DFT results

Task: estimate the DFT-r2SCAN result for one hydrogen atom captured by a single vacancy in Au (#225) (H adjacent to 3 Au).
Answer: d_min(H-Au) 1.84 angstrom and H–vacancy distance (vacancy on the nearest ideal Au site) 1.70 angstrom

Task: estimate the B2GP-PLYP-D3(BJ)//ωB97X-D3(BJ) result for the gas-phase dissociative ionization e⁻ + Cu(acac)(OH2) → Cu(OH2) + acac⁺ (rearranged) + 2 e⁻ (acac: acetylacetonato) (remark: not checked against measurements).
Answer: thermodynamic threshold energy at 0 K 12.37 eV

Q: What does transition-state theory on ωB97M(2)//ωB97M-V give for the gas-phase reaction SiH3Cl → SiH2 + HCl (remark: not checked against measurements; the saddle lies below the separated products)?
A: The base-10 logarithm of the high-pressure limiting rate constant (in s⁻¹) at 200 °C is -20.4, the base-10 logarithm of the high-pressure limiting rate constant (in s⁻¹) at 300 °C is -14.3 and the base-10 logarithm of the high-pressure limiting rate constant (in s⁻¹) at 400 °C is -10.0.

Q: What does r2SCAN+rVV10 give for SrZrO₃ crystallized in a perovskite lattice ((001)-oriented film under +2% biaxial strain, Pnma phase) (remark: not checked against measurements)?
A: The fraction of O character at the top of the valence band is 0.95, the normalised weight w_Zr at the conduction band edge is 0.84, the normalised weight w_Sr at the conduction band edge is 0.10 and the normalised weight w_O at the conduction band edge is 0.06.